DFT results

We ran HSE06 ΔSCF on a Zr atom (bonded to 6 O at 1.99 to 2.26 Å; 2.1 Å from the defect's centre; 4.1 Å into the orthorhombic Hf0.5Zr0.5O2 from the interface) at an O vacancy (charge 0; 5.9 Å into the orthorhombic Hf0.5Zr0.5O2 from the interface) in a stack of orthorhombic Hf0.5Zr0.5O2(100) on amorphous SiO2 (remark: atoms' shifts narrowly missed their lab check; one small model of the interface; the alloy is an ordered stand-in) and found that its core-level Zr 3d binding-energy shift (relative to the mean line inside the orthorhombic Hf0.5Zr0.5O2 without the defect) is -0.93 eV.
When a complex of gallium replacing aluminum and zirconium replacing aluminum in wurtzite AlN [P6$_3$mc] (charge +1, atom: Zr with 5 N at 2.04 to 2.90 Å, part of the defect) is calculated with r2SCAN ΔSCF (remark: such values missed their lab check, which had only other elements), the core-level Zr 3d binding-energy shift (relative to Zr on Al's site at charge +1) is -0.05 eV, the initial-state part of the Zr 3d shift (relative to Zr on Al's site at charge +1) is -0.04 eV and the final-state (screening) part of the Zr 3d shift (relative to Zr on Al's site at charge +1) is -0.01 eV.